We ran r2SCAN on crystalline Cu3Ir on amorphous HfO2 (remark: a learned potential made the glass; this method failed its lab check) and found that its EWF is 4.812 eV.

When the crystalline MoNb/HfO2 interface is calculated with r2SCAN (remark: a learned potential made the glass), the work function of the separated electrode is 4.452 eV and the W_sep (unrelaxed) is 2.690 J m⁻².

When Ir(001) on ZnF2(110) (rutile structure) is calculated with r²SCAN+rVV10 (remark: this method failed a lab check: a work of adhesion's change between two substrates), the interfacial work of separation is 0.88 J m⁻², the effective work of adhesion min(W_sep, 2γ_metal) is 0.88 J m⁻² and the Young's contact angle is 139 °.

When I4/mmm Ca2ZnN2(001) on Pnma GeS(001) is calculated with r²SCAN+rVV10, the interfacial work of separation is 1.13 J m⁻², the closest atomic contact across the interface is 1.86 angstrom and the interface dipole is -2.51 eV.